We ran r2SCAN on HSE06 geometries on Au on the Ga site (AuGa) in GaN (charge 0, spin 1, about Cs symmetry, nucleus: Ga with 4 N at 1.93 to 1.96 Å, 3.12 Å from the atom with the most spin, mean of 2 alike) (remark: the ground state is unsure; rough, as it's sensitive to the k-mesh; the isotropic part lacks core polarization; in a test radical the isotropic part was over 25% off the all-electron value) and found that its isotropic hyperfine parameter a(⁶⁹Ga) is -9.51 MHz and its ⁶⁹Ga anisotropic hyperfine parameter b (A∥ = a + 2b) is 1.32 MHz.

We ran PBEsol on HSE06 geometries on Fe on the Ga site adjacent to In on the Ga site (FeGa–InGa) in monoclinic Ga<sub>2</sub>O<sub>3</sub> (charge +1, spin 2, on the Ga site with 6 O at a mean 2.00 Å and the Ga site with 6 O at a mean 2.00 Å, about C1 symmetry, nucleus: Ga with 4 O at 1.82 to 1.89 Å, 3.39 Å from the atom with the most spin) (remark: the ground state is unsure; the isotropic part lacks core polarization) and found that its isotropic hyperfine parameter a(⁶⁹Ga) is 7.55 MHz and its ⁶⁹Ga anisotropic hyperfine parameter b (A∥ = a + 2b) is 1.16 MHz.